Simulation summary

DFT-PBE predicts that trigonal magnesium cadmium zinc oxide (Mg₂CdZnO₄) in P3m1 (P3m1 order with 20% unlike pairs) has a V/N of 13.4 Å^3/atom. PBE+D3(BJ) gives rhombohedral BiSbSeTe₂ in R3m a V/N of 30.7 Å^3/atom.